Calculated properties

## TiNb3Ru in R3m
PBEsol results
bulk modulus: 197 GPa

## NiSnF6 in R-3, at p = 5 GPa
MS-PBEl results
calculated band gap: 3.0 eV

## SrCaPt2Cd in Imm2
WC results
density of states within about 0.2 eV of the Fermi level: 0.432 states/eV per atom

## TaNb2VC4 in P3m1, at the lattice parameters of TaNb2SiC4
HSE06 results
density of states within about 0.2 eV of the Fermi level: 0.275 states/eV per atom

## CsRbCaI4 in I4mm
PBEsol results
calculated band gap: 3.5 eV

## CuPd2Al4 in Cmmm
PET-OMat-S (machine-learned potential) results
shear modulus (Hill average): 62.28 GPa
Young's modulus (Hill average): 159.2 GPa
Poisson's ratio (Hill average): 0.278
longitudinal speed of sound in a polycrystal: 5.841 km/s
transverse speed of sound in a polycrystal: 3.240 km/s
elastic Debye temperature: 432.2 K

## CsInS2 in R-3m
PBEsol results
static dielectric constant: 14

## La2PdZnAs2O2 in P-4m2, [100] axis strained uniaxially by +1.6%
HSE06 results
calculated band gap: 0.0 eV